Computed values

DFT-r2SCAN run on Mg-Ga-Al compound Mg₇Ga₂Al₂ (C2/m, #12) finished: Vzz at the Ga nucleus = -2.03 ×10²¹ V/m², η of the EFG at Ga = 0.74, magnitude of the Ga quadrupole coupling constant = 8.41 MHz, highest NQR transition frequency for Ga = 4.57 MHz, Vzz at the Al nucleus = 1.24 ×10²¹ V/m², η of the EFG at Al = 0.34